Relaxed structures from a DFT study of Sb on Al's site in Ga3AlP4 (P-43m)

They can include metastable forms and reference structures, such as a clean host or a free molecule. Learned potentials proposed many of the starting structures, and made any amorphous part.

A periodic cell (Al11Ga36P48Sb), relaxed in r2SCAN with forces of up to 0.12 eV/Å left:
96
Lattice="5.4595 10.9189 5.4595 5.4595 5.4595 -10.9189 -5.4595 10.9189 -5.4595" pbc="T T T"
Sb 0.211 16.164 -16.163
P 1.337 15.044 -12.327
P 4.131 17.76 -12.245
Ga 2.71 13.676 -10.952
Ga 2.755 8.16 -10.888
Al 0.046 10.893 -10.94
Al 5.445 10.932 -10.93
Al -0.012 16.387 -10.932
Al 5.484 16.38 -10.892
Ga 2.736 19.117 -10.903
Al 5.457 21.839 -10.919
P 4.083 9.58 -9.552
P 1.36 12.302 -9.581
P -1.374 15.024 -9.566
P 4.083 15.018 -9.571
P 1.357 17.745 -9.565
P 6.803 23.232 -9.572
P 6.855 17.729 -9.52
P 4.107 20.476 -9.542
Ga 2.71 10.939 -8.196
Ga 5.438 13.64 -8.207
Ga -0.004 13.652 -8.21
Ga 8.219 16.339 -8.153
Ga 2.728 16.38 -8.201
Ga 5.472 19.098 -8.181
Ga 2.728 21.825 -8.178
Ga 5.405 24.547 -8.175
Ga 5.442 8.289 -8.124
P 1.369 15.001 -6.852
P 4.082 6.838 -6.833
P 1.351 9.564 -6.832
P 6.831 9.605 -6.769
P -1.371 12.302 -6.835
P 4.087 12.281 -6.825
P 6.797 14.997 -6.834
P 4.096 17.736 -6.831
P 9.607 17.686 -6.763
P 6.864 20.449 -6.832
P 1.362 20.461 -6.824
P 4.093 23.168 -6.795
Ga 2.707 8.188 -5.463
Al -0.013 10.929 -5.469
Ga 2.724 13.646 -5.463
Ga 8.087 13.573 -5.473
Ga -2.66 13.757 -5.477
Al 0.032 16.377 -5.494
Al 5.447 16.366 -5.461
Ga 2.744 19.107 -5.465
Al -0.025 5.432 -5.408
Al 5.42 10.912 -5.428
P 1.338 6.838 -4.097
P 4.063 9.539 -4.089
P -1.406 9.583 -4.118
P 6.772 12.239 -4.065
P 1.354 12.286 -4.1
P 4.093 15.002 -4.094
P -1.306 15.068 -4.084
P 1.393 17.704 -4.139
P 6.802 17.74 -4.096
P 4.146 20.467 -4.139
P -3.941 12.58 -3.949
P 9.263 14.862 -3.944
Ga -0.013 19.04 -2.824
Ga 2.8 21.859 -2.826
Ga 0.029 2.697 -2.696
Ga 2.723 5.479 -2.747
Ga -0.032 8.214 -2.747
Ga 5.453 8.186 -2.735
Ga 2.716 10.919 -2.729
Ga -2.71 10.981 -2.709
Ga 5.453 13.648 -2.713
Ga 0.014 13.656 -2.72
Ga 2.738 16.366 -2.727
Ga 8.093 16.393 -2.662
Ga 5.454 19.105 -2.727
P 1.521 20.329 -1.651
P 1.366 4.123 -1.374
P -1.379 6.84 -1.378
P 4.094 6.823 -1.369
P 1.346 9.558 -1.373
P 4.086 12.276 -1.362
P 1.375 15.016 -1.35
P 4.122 17.709 -1.361
P -1.366 17.751 -1.365
P 6.777 15.008 -1.31
Ga 2.712 8.182 -0.018
Al 5.455 10.907 -0.011
Ga 2.735 13.637 0.016
Ga 8.188 13.647 -0.002
Ga 2.743 19.087 -0.047
P 4.084 9.541 1.343
P 6.82 12.281 1.345
P 1.355 6.82 1.356
P 4.085 14.984 1.409
Ga 2.73 5.466 2.731
Ga 2.719 16.388 2.72

A periodic cell (Al5Ga18P24Sb), relaxed in r2SCAN with forces of up to 0.26 eV/Å left:
48
Lattice="-5.4595 -5.4595 5.4595 -5.4595 5.4595 5.4595 -5.4595 0 -10.9189" pbc="T T T"
Ga -8.212 0.036 -8.124
P -9.556 -1.351 -6.804
P -6.787 1.351 -6.818
Al -10.914 0.008 -5.456
Al -5.467 -0.036 -5.462
Ga -8.234 -2.773 -5.428
Ga -8.096 2.679 -5.395
P -9.66 -4.187 -4.19
P -6.838 -1.388 -4.091
P -12.263 -1.346 -4.095
P -9.536 1.358 -4.078
P -4.137 1.38 -4.121
P -12.381 3.943 -3.852
Ga -10.895 -2.766 -2.771
Ga -13.587 0.043 -2.753
Ga -2.761 0.044 -2.762
Ga -8.176 -0.013 -2.721
Ga -10.849 2.672 -2.626
P -14.785 -1.499 -1.46
P -6.858 -4.079 -1.383
P -9.559 -1.376 -1.384
P -4.079 -1.363 -1.368
P -6.817 1.378 -1.374
P -12.276 1.349 -1.318
P -9.513 4.091 -1.336
Ga -8.207 -2.725 -0.011
Al -10.915 -0.032 0.008
Al -5.456 0.005 -0.041
Ga -8.164 2.723 0.025
P -6.835 -1.324 1.321
P -4.073 1.335 1.33
P -12.273 -1.355 1.399
P -9.553 1.358 1.358
P -6.811 4.102 1.388
Ga -10.912 -2.715 2.741
Ga -5.431 -2.625 2.672
Ga -13.7 0.029 2.69
Ga -8.181 0.016 2.732
Ga -10.916 2.722 2.728
Ga -5.418 2.694 2.699
P -6.952 -3.832 3.961
P -9.58 -1.314 4.101
P -6.807 1.374 4.104
Sb -5.956 4.975 4.976
Ga -8.24 -2.631 5.497
Al -10.97 0.015 5.452
Ga -8.218 2.695 5.489
P -9.594 1.344 6.841

A periodic cell (Al5Ga18P24Sb, charge +2), relaxed in HSE06 with forces of up to 0.14 eV/Å left:
48
Lattice="-5.4595 -5.4595 5.4595 -5.4595 5.4595 5.4595 -5.4595 0 -10.9189" pbc="T T T"
P -6.818 1.366 -6.819
Ga -8.145 -2.686 -5.496
Al -5.455 0 -5.449
Ga -8.15 2.703 -5.406
P -6.819 -1.357 -4.09
P -9.553 1.357 -4.096
P -9.488 -4.03 -4.031
Ga -2.777 -0.046 -2.774
Ga -10.951 -2.684 -2.686
Ga -8.183 -0.001 -2.725
Ga -10.864 2.703 -2.695
Ga -5.458 2.721 -2.721
P -6.82 -4.085 -1.363
P -9.545 -1.357 -1.358
P -4.115 -1.36 -1.368
P -12.273 1.365 -1.359
P -6.828 1.368 -1.369
P -9.553 4.1 -1.352
Ga -8.191 -2.735 -0.002
Al -10.902 0.002 0.009
Al -5.48 0.001 -0.01
Ga -8.19 2.716 -0.002
P -6.827 4.1 1.35
P -9.559 -4.086 1.362
P -12.267 -1.361 1.366
P -6.837 -1.358 1.356
P -1.432 -1.424 1.428
P -9.551 1.367 1.366
P -4.108 1.364 1.356
Ga -5.429 -2.684 2.683
Ga -8.198 -0.001 2.722
Ga -10.921 2.72 2.718
Ga -5.516 2.703 2.692
Ga -13.603 -0.045 2.771
Ga -2.769 0.055 2.763
P -6.892 -4.03 4.028
P -9.561 -1.357 4.089
P -4.101 -1.36 4.098
P -6.827 1.357 4.094
Al -10.926 0.001 5.448
Ga -8.231 2.704 5.402
Sb -5.462 -5.453 5.459
Ga -8.236 -2.686 5.494
Al -5.46 0.012 5.459
P -6.819 -1.361 6.819
P -9.561 1.367 6.817
Ga -8.152 0.054 8.153
P -9.488 -1.423 9.488

A periodic cell (Al5Ga18P24Sb, charge +1, net moment 1 μB), relaxed in HSE06 with forces of up to 0.11 eV/Å left:
48
Lattice="-5.4595 -5.4595 5.4595 -5.4595 5.4595 5.4595 -5.4595 0 -10.9189" pbc="T T T"
P -9.561 -1.353 -6.815
P -6.803 1.357 -6.827
Sb -10.902 -5.448 -5.45
Ga -8.136 -2.667 -5.478
Al -10.917 0.019 -5.459
Al -5.438 0.012 -5.457
Ga -8.141 2.698 -5.426
P -12.27 -1.354 -4.101
P -6.803 -1.329 -4.087
P -9.55 1.368 -4.093
P -9.42 -3.946 -3.958
Ga -13.611 0.04 -2.756
Ga -2.773 -0.019 -2.771
Ga -10.934 -2.668 -2.673
Ga -5.462 -2.724 -2.735
Ga -8.183 0.013 -2.726
Ga -10.884 2.701 -2.686
P -4.105 -1.358 -1.373
P -6.824 1.377 -1.369
P -9.546 4.103 -1.357
P -6.809 -4.071 -1.344
P -9.543 -1.327 -1.343
P -12.276 1.364 -1.34
Ga -8.184 -2.71 0.001
Al -10.908 0.013 0.028
Al -5.469 0.004 -0.021
Ga -8.191 2.724 -0.002
P -4.102 1.359 1.341
P -9.558 -4.066 1.351
P -12.274 -1.356 1.373
P -6.828 -1.337 1.357
P -9.552 1.38 1.375
P -6.834 4.101 1.355
Ga -10.916 -2.725 2.737
Ga -5.438 -2.682 2.691
Ga -8.194 0.008 2.727
Ga -5.501 2.696 2.682
Ga -13.599 -0.013 2.777
Ga -2.765 0.042 2.756
P -6.94 -3.977 3.987
P -3.977 3.966 3.971
P -9.568 -1.337 4.09
P -6.828 1.364 4.093
Ga -8.24 2.696 5.42
Ga -8.234 -2.676 5.484
Al -10.929 0.004 5.464
P -9.569 1.356 6.83
P -6.944 3.975 6.932

A periodic cell (Al5Ga18P24Sb), relaxed in HSE06:
48
Lattice="-5.4595 -5.4595 5.4595 -5.4595 5.4595 5.4595 -5.4595 0 -10.9189" pbc="T T T"
P -9.332 3.785 -7.044
P -9.534 -1.366 -6.842
P -6.771 1.307 -6.834
Al -5.428 -0.022 -5.469
Ga -8.169 -2.701 -5.443
Ga -8.109 2.648 -5.447
P -6.809 -1.339 -4.094
P -9.549 1.361 -4.098
P -12.267 4.093 -4.108
P -9.446 -3.937 -3.882
Ga -13.605 -0.019 -2.756
Ga -2.781 0.005 -2.767
Ga -10.943 -2.659 -2.658
Ga -5.466 -2.722 -2.732
Ga -8.19 0.008 -2.727
Ga -10.897 2.729 -2.727
P -4.091 -1.378 -1.378
P -12.29 1.373 -1.358
P -6.815 1.372 -1.381
P -9.527 4.078 -1.357
P -6.816 -4.056 -1.327
P -9.564 -1.297 -1.327
Al -5.465 -0.019 -0.051
Ga -8.205 -2.694 0.002
Al -10.919 0.044 0.031
Ga -8.164 2.725 0.006
P -9.577 -4.075 1.333
P -6.827 -1.333 1.348
P -4.104 1.319 1.3
P -12.284 -1.348 1.361
P -9.55 1.391 1.379
P -6.82 4.11 1.373
Ga -10.919 -2.709 2.726
Ga -5.476 -2.695 2.708
Ga -8.198 0.007 2.729
Ga -2.719 0.02 2.701
Ga -5.476 2.647 2.658
Ga -13.604 0 2.786
P -7.038 -3.922 3.986
P -9.607 -1.296 4.094
P -6.826 1.357 4.093
Al -5.429 0.008 5.429
Ga -8.189 2.723 5.448
Ga -8.272 -2.648 5.479
Al -10.937 0.043 5.485
P -6.786 -1.349 6.784
P -9.549 1.366 6.85
Sb -10.761 0.087 10.756

A periodic cell (Al5Ga18P24Sb, charge -1, net moment 1 μB), relaxed in HSE06 with forces of up to 0.19 eV/Å left:
48
Lattice="-5.4595 -5.4595 5.4595 -5.4595 5.4595 5.4595 -5.4595 0 -10.9189" pbc="T T T"
P -6.784 1.354 -6.856
Ga -8.128 -2.599 -5.483
Al -5.399 0.038 -5.487
Ga -8.178 2.717 -5.51
Sb -10.561 5.152 -5.143
P -6.761 -1.278 -4.114
P -9.567 1.395 -4.118
P -9.367 -3.737 -3.905
Ga -8.205 0.016 -2.756
Ga -5.469 -2.707 -2.743
Ga -10.933 -2.596 -2.668
Ga -2.682 0.049 -2.708
Ga -10.961 2.719 -2.729
P -4.096 -1.345 -1.41
P -6.831 1.38 -1.398
P -9.562 4.112 -1.415
P -6.804 -4.068 -1.345
P -9.553 -1.277 -1.305
P -12.309 1.359 -1.339
Al -5.466 -0.004 -0.056
Ga -8.17 -2.692 0.002
Al -10.946 0.033 0.043
Ga -8.216 2.735 -0.04
P -4.088 1.335 1.271
P -6.866 4.104 1.327
P -9.519 -4.068 1.357
P -1.601 -1.543 1.443
P -12.321 -1.35 1.355
P -6.8 -1.338 1.361
P -9.567 1.388 1.368
Ga -5.515 2.652 2.588
Ga -10.919 -2.711 2.706
Ga -5.485 -2.744 2.75
Ga -8.199 0.002 2.713
Ga -2.766 0.029 2.721
Ga -13.645 0.066 2.722
P -3.993 3.889 3.815
P -9.556 -1.353 4.088
P -4.111 -1.333 4.079
P -6.833 1.36 4.069
P -6.748 -4.14 4.156
Ga -8.156 -2.743 5.411
Al -5.455 0.016 5.444
Ga -8.297 2.659 5.398
Al -10.937 -0.008 5.453
P -6.817 -1.335 6.786
P -9.612 1.336 6.825
Ga -8.175 0.017 8.137

A periodic cell (Al5Ga18P24Sb, charge -2), relaxed in HSE06 with forces of up to 0.10 eV/Å left:
48
Lattice="-5.4595 -5.4595 5.4595 -5.4595 5.4595 5.4595 -5.4595 0 -10.9189" pbc="T T T"
P -6.835 1.313 -6.866
Ga -8.288 -2.82 -5.588
Sb -10.397 -4.891 -5.54
Al -5.429 0.033 -5.474
Ga -8.21 2.671 -5.505
P -6.82 -1.325 -4.194
P -9.571 1.358 -4.102
P -8.958 -3.52 -3.466
Ga -2.777 -0.052 -2.755
Ga -8.191 -0.035 -2.768
Ga -11.002 2.715 -2.786
Ga -10.952 -2.711 -2.684
Ga -5.54 -2.677 -2.741
Ga -13.62 -0.05 -2.737
P -4.119 -1.398 -1.355
P -12.255 1.317 -1.368
P -6.845 1.371 -1.402
P -9.602 4.053 -1.383
P -9.591 -1.287 -1.316
Ga -8.182 -2.693 -0.044
Al -5.47 0.01 -0.049
Ga -8.231 2.71 -0.019
Al -10.918 0.034 0.065
P -9.533 -4.061 1.332
P -12.318 -1.384 1.341
P -6.829 -1.323 1.327
P -4.09 1.328 1.322
P -9.584 1.404 1.414
P -6.853 4.048 1.356
Ga -2.691 -0.077 2.634
Ga -10.932 -2.724 2.699
Ga -5.478 -2.717 2.69
Ga -8.21 -0.003 2.719
Ga -5.484 2.657 2.704
Ga -13.616 -0.056 2.816
P -6.901 -4.066 3.977
P -4.118 -1.323 4.038
P -4.08 4.004 4.006
P -9.574 -1.366 4.09
P -6.869 1.353 4.099
P -12.229 1.338 4.158
Ga -8.198 -2.75 5.426
Al -5.456 0.013 5.426
Al -10.916 -0.036 5.506
Ga -8.23 2.684 5.522
P -6.816 4.046 6.718
P -6.798 -1.386 6.77
P -9.578 1.294 6.858

A periodic cell (Al5Ga18P24Sb, charge +2), relaxed in DD-RSH-CAM:
48
Lattice="-5.4595 -5.4595 5.4595 -5.4595 5.4595 5.4595 -5.4595 0 -10.9189" pbc="T T T"
P -6.815 1.362 -6.816
Ga -8.143 -2.685 -5.497
Al -5.455 0.001 -5.448
Ga -8.149 2.702 -5.405
P -6.816 -1.354 -4.091
P -9.556 1.354 -4.099
P -9.486 -4.029 -4.029
Ga -2.779 -0.047 -2.775
Ga -10.952 -2.683 -2.684
Ga -8.183 0 -2.724
Ga -10.863 2.702 -2.694
Ga -5.459 2.722 -2.721
P -6.817 -4.087 -1.361
P -9.547 -1.354 -1.355
P -4.119 -1.356 -1.365
P -12.27 1.361 -1.356
P -6.826 1.365 -1.365
P -9.556 4.104 -1.348
Ga -8.191 -2.735 -0.002
Al -10.901 0.002 0.008
Al -5.482 0.002 -0.009
Ga -8.19 2.717 -0.002
P -6.823 4.104 1.346
P -9.563 -4.088 1.359
P -12.262 -1.357 1.363
P -6.836 -1.356 1.354
P -1.435 -1.426 1.431
P -9.554 1.365 1.362
P -4.111 1.361 1.353
Ga -5.429 -2.683 2.682
Ga -8.198 0 2.722
Ga -10.921 2.721 2.718
Ga -5.517 2.702 2.691
Ga -13.601 -0.046 2.773
Ga -2.771 0.055 2.765
P -6.895 -4.029 4.027
P -9.564 -1.354 4.09
P -4.105 -1.359 4.101
P -6.824 1.354 4.097
Al -10.925 0.001 5.447
Ga -8.232 2.703 5.401
Sb -5.461 -5.454 5.459
Ga -8.238 -2.685 5.495
Al -5.46 0.012 5.459
P -6.816 -1.359 6.816
P -9.565 1.364 6.814
Ga -8.151 0.055 8.151
P -9.486 -1.425 9.486

A periodic cell (Al5Ga18P24Sb, charge +1, net moment 1 μB), relaxed in DD-RSH-CAM:
48
Lattice="-5.4595 -5.4595 5.4595 -5.4595 5.4595 5.4595 -5.4595 0 -10.9189" pbc="T T T"
P -9.567 -1.347 -6.808
P -6.798 1.352 -6.822
Ga -8.136 -2.668 -5.478
Al -10.918 0.02 -5.458
Al -5.439 0.013 -5.457
Sb -10.903 -5.447 -5.45
Ga -8.141 2.697 -5.426
P -12.264 -1.349 -4.107
P -6.797 -1.324 -4.093
P -9.555 1.363 -4.098
P -9.425 -3.951 -3.963
Ga -13.611 0.039 -2.756
Ga -2.773 -0.02 -2.772
Ga -10.934 -2.667 -2.673
Ga -5.462 -2.724 -2.735
Ga -8.183 0.012 -2.726
Ga -10.883 2.702 -2.687
P -4.111 -1.352 -1.367
P -6.818 1.372 -1.364
P -9.552 4.109 -1.35
P -6.803 -4.077 -1.339
P -9.549 -1.321 -1.336
P -12.271 1.358 -1.335
Ga -8.184 -2.71 0.001
Al -10.908 0.013 0.029
Al -5.469 0.005 -0.021
Ga -8.191 2.724 -0.002
P -9.563 -4.072 1.346
P -4.107 1.353 1.336
P -6.828 4.106 1.349
P -12.268 -1.351 1.367
P -6.822 -1.332 1.351
P -9.557 1.374 1.37
Ga -10.916 -2.724 2.736
Ga -5.438 -2.681 2.691
Ga -8.194 0.007 2.726
Ga -5.5 2.696 2.682
Ga -13.599 -0.014 2.777
Ga -2.766 0.041 2.756
P -6.934 -3.983 3.992
P -3.983 3.972 3.977
P -9.574 -1.331 4.096
P -6.823 1.359 4.098
Ga -8.24 2.695 5.42
Ga -8.234 -2.676 5.484
Al -10.93 0.005 5.464
P -9.575 1.351 6.825
P -6.938 3.98 6.926

A periodic cell (Al5Ga18P24Sb), relaxed in DD-RSH-CAM:
48
Lattice="-5.4595 -5.4595 5.4595 -5.4595 5.4595 5.4595 -5.4595 0 -10.9189" pbc="T T T"
P -9.333 3.78 -7.043
P -9.534 -1.364 -6.842
P -6.766 1.298 -6.83
Al -5.426 -0.026 -5.467
Ga -8.173 -2.704 -5.443
Ga -8.105 2.643 -5.445
P -6.809 -1.338 -4.097
P -9.553 1.36 -4.101
P -12.256 4.104 -4.119
P -9.451 -3.938 -3.876
Ga -13.604 -0.021 -2.756
Ga -2.784 0.003 -2.767
Ga -10.948 -2.655 -2.653
Ga -5.466 -2.722 -2.733
Ga -8.19 0.009 -2.729
Ga -10.899 2.73 -2.728
P -4.093 -1.379 -1.375
P -12.291 1.371 -1.357
P -6.812 1.369 -1.38
P -9.529 4.078 -1.354
P -6.814 -4.056 -1.324
P -9.568 -1.292 -1.324
Al -5.467 -0.023 -0.053
Ga -8.206 -2.692 0.001
Al -10.92 0.047 0.031
Ga -8.161 2.725 0.007
P -9.58 -4.077 1.331
P -6.824 -1.332 1.348
P -4.11 1.312 1.297
P -12.281 -1.344 1.358
P -9.551 1.39 1.376
P -6.816 4.115 1.372
Ga -10.918 -2.708 2.725
Ga -5.477 -2.698 2.71
Ga -8.198 0.007 2.728
Ga -2.717 0.02 2.697
Ga -5.479 2.643 2.655
Ga -13.603 -0.002 2.789
P -7.044 -3.923 3.992
P -9.611 -1.291 4.096
P -6.824 1.354 4.097
Al -5.426 0.008 5.427
Ga -8.187 2.724 5.45
Ga -8.279 -2.644 5.484
Al -10.937 0.046 5.486
P -6.782 -1.346 6.78
P -9.549 1.363 6.851
Sb -10.748 0.098 10.743

A periodic cell (Al5Ga18P24Sb, charge -1, net moment 1 μB), relaxed in DD-RSH-CAM with forces of up to 0.16 eV/Å left:
48
Lattice="-5.4595 -5.4595 5.4595 -5.4595 5.4595 5.4595 -5.4595 0 -10.9189" pbc="T T T"
P -6.782 1.351 -6.851
Ga -8.126 -2.593 -5.493
Al -5.395 0.047 -5.478
Ga -8.178 2.718 -5.506
Sb -10.534 5.123 -5.114
P -6.762 -1.271 -4.119
P -9.572 1.388 -4.123
P -9.375 -3.735 -3.917
Ga -8.202 0.021 -2.757
Ga -5.472 -2.705 -2.749
Ga -10.939 -2.591 -2.667
Ga -2.671 0.051 -2.698
Ga -10.959 2.719 -2.732
P -4.103 -1.342 -1.412
P -6.824 1.375 -1.384
P -9.574 4.122 -1.413
P -6.798 -4.076 -1.349
P -9.552 -1.273 -1.306
P -12.307 1.355 -1.339
Ga -8.169 -2.696 -0.004
Al -10.94 0.036 0.04
Al -5.466 -0.012 -0.047
Ga -8.223 2.739 -0.046
P -12.318 -1.341 1.347
P -4.093 1.339 1.268
P -6.869 4.106 1.32
P -9.512 -4.065 1.367
P -1.602 -1.536 1.441
P -6.802 -1.346 1.364
P -9.567 1.389 1.365
Ga -5.52 2.656 2.587
Ga -10.927 -2.711 2.704
Ga -8.201 0.001 2.711
Ga -2.772 0.037 2.721
Ga -13.651 0.065 2.717
Ga -5.487 -2.751 2.757
P -3.995 3.898 3.817
P -9.555 -1.362 4.084
P -4.117 -1.327 4.08
P -6.835 1.36 4.07
P -6.719 -4.164 4.181
Ga -8.148 -2.75 5.406
Al -10.935 -0.016 5.448
Al -5.46 0.018 5.442
Ga -8.301 2.663 5.393
P -6.819 -1.333 6.783
P -9.619 1.335 6.815
Ga -8.177 0.025 8.13

A periodic cell (Al5Ga18P24Sb, charge -2), relaxed in DD-RSH-CAM:
48
Lattice="-5.4595 -5.4595 5.4595 -5.4595 5.4595 5.4595 -5.4595 0 -10.9189" pbc="T T T"
P -6.833 1.317 -6.868
Ga -8.285 -2.813 -5.585
Sb -10.398 -4.896 -5.532
Al -5.436 0.036 -5.475
Ga -8.209 2.669 -5.501
P -6.816 -1.324 -4.191
P -9.576 1.356 -4.104
P -8.949 -3.514 -3.459
Ga -2.781 -0.058 -2.759
Ga -8.196 -0.038 -2.768
Ga -11.002 2.721 -2.788
Ga -5.481 2.731 -2.759
Ga -10.948 -2.701 -2.679
Ga -5.538 -2.687 -2.744
Ga -13.618 -0.052 -2.74
P -4.13 -1.393 -1.355
P -12.257 1.322 -1.372
P -6.842 1.358 -1.396
P -9.607 4.062 -1.38
P -9.589 -1.285 -1.302
Ga -8.181 -2.701 -0.038
Al -5.465 0.015 -0.042
Ga -8.232 2.708 -0.025
Al -10.923 0.04 0.058
P -9.543 -4.068 1.332
P -12.313 -1.378 1.334
P -6.827 -1.318 1.323
P -4.088 1.331 1.325
P -6.85 4.051 1.347
P -9.584 1.394 1.405
Ga -2.689 -0.077 2.634
Ga -5.482 -2.719 2.69
Ga -8.212 -0.005 2.721
Ga -5.489 2.655 2.703
Ga -13.608 -0.056 2.819
P -6.904 -4.071 3.979
P -4.121 -1.325 4.037
P -4.079 4 4.003
P -9.584 -1.365 4.088
P -6.865 1.344 4.103
P -12.22 1.332 4.167
Ga -8.203 -2.747 5.424
Al -5.453 0.012 5.426
Al -10.907 -0.035 5.511
Ga -8.23 2.687 5.515
P -6.81 4.057 6.708
P -6.794 -1.39 6.763
P -9.573 1.298 6.859
